With rev-vdW-DF2, we obtain for solid Ga2(CH2SiMe3)4(OiPr)2 (CH2SiMe3 has SMILES C[Si](C)(C)[CH2-]) (molecular crystal, space group P-1, 2 formula units per primitive cell, hypothetical packing copied from the In analogue) a mean r(Ga–O) of 1.990 Å, a mean r(Ga–C) of 1.984 Å, a shortest C···H contact between neighbouring molecules of 2.77 Å, an intermolecular d_min(C···C) of 3.39 Å and an intermolecular d_min(H···H) of 2.26 Å.